r2SCAN+rVV10 predicts that bis(diethylamino)silane adsorbed on a full inhibitor layer of (dimethylamino)trimethylsilane (bound by SiMe3(NMe2) → SiC5H14N* + ½ H2; 1.9 per nm²) on clean Ru(0001) surface (simulation cell cross-section 1.57 nm²) (remark: it binds more strongly between the inhibitors) has a minimum molecule–inhibitor H–H distance of 2.13 Å, a vertical distance of the precursor's Si above the undisturbed layer's highest heavy atom of 1.8 Å and a net Bader charge of the adsorbed molecule of -0.01 e. PBEsol on r2SCAN geometries gives Si-for-Ti substitution in amorphous Ti42C17N41 (site-averaged) (remark: not checked against measurements; a learned potential made the glass; some hops end in hardly any well; some hops differ from the host atom's; sites were chosen for an easy hop of the host's atom) a vacancy-mechanism activation energy referenced to Ti self-diffusion, ΔEm − Eb with Eb positive for attraction of -0.42 eV.